Task: estimate the r2SCAN meta-GGA result for a neutral nitrogen vacancy (V_N) in monoclinic ordered Sc₀.₂₅Ga₀.₇₅N (Cm) (2a site (0.56, 0, 0.24), N-rich conditions).
Answer: unrelaxed formation energy 3.76 eV and change of net moment 1 μB

Task: estimate the r2SCAN meta-GGA result for a neutral titanium vacancy (Vac_Ti) in monoclinic Ti-V compound TiV₈ (C2/m) (Ti-rich).
Answer: unrelaxed formation energy 3.11 eV and change of net moment 0.0 μB

Task: estimate the r2SCAN meta-GGA result for a neutral Sb vacancy in SrRh6Sn3Sb (P-6m2) (Sb-rich).
Answer: unrelaxed formation energy 5.34 eV and change of net moment 0.0 μB

Q: What does r2SCAN meta-GGA give for a neutral lanthanum vacancy (V_La) in hexagonal La₃CrWO₆S₃ (P6₃/m) (La-rich)?
A: The unrelaxed formation energy is 12.62 eV and the change of net moment is 1 μB.

Q: What does r2SCAN meta-GGA give for a neutral S vacancy in Y6Ge3S14 (P3) (site 3d at 0.09 0.24 0.25, S-rich)?
A: The unrelaxed formation energy is 2.78 eV and the change of net moment is 0.0 μB.

Task: estimate the r2SCAN meta-GGA result for a neutral Ta vacancy in BiTa3O9 (P21/m) (site 4f at 0.47 0.01 0.7, Ta-rich).
Answer: unrelaxed formation energy 19.45 eV and change of net moment 1 μB

Q: What does r2SCAN+rVV10 give for a neutral yttrium vacancy (V_Y) in orthorhombic Sr₂YGaTe₅ (strontium yttrium gallium telluride) (Cmc2₁) (Y-rich)?
A: The unrelaxed formation energy is 7.00 eV and the change of net moment is 1 μB.

Q: What does r2SCAN meta-GGA give for a neutral Cu vacancy in ε-Cu3Sn (Cmcm) (site 8g at 0.25 0.88 0.25, Cu-rich)?
A: The unrelaxed formation energy is 0.45 eV and the change of net moment is 0.0 μB.

Task: estimate the r2SCAN+rVV10 result for a neutral Se vacancy in MgHg2Cd2Se5 (I-4m2) (site 2c at 0 0.5 0.25, Se-rich).
Answer: unrelaxed formation energy 2.43 eV and change of net moment 0.0 μB

Q: What does r2SCAN meta-GGA give for a neutral Ba vacancy in BaAuSn3 (I4mm) (Ba-rich)?
A: The unrelaxed formation energy is 3.13 eV.

Q: What does r2SCAN meta-GGA give for a neutral oxygen vacancy (Vac_O) in brannerite-type ZnV₂O₆ (Wyckoff position 4i (0.35, 0, 0.89), O-rich limit)?
A: The unrelaxed formation energy is 5.01 eV and the change of net moment is 0.0 μB.

Q: What does r2SCAN meta-GGA give for a neutral sodium vacancy (V_Na) in orthorhombic Na₂ZnS₂ (sodium zinc sulfide) (Ibam) (Na-rich)?
A: The unrelaxed formation energy is 3.54 eV.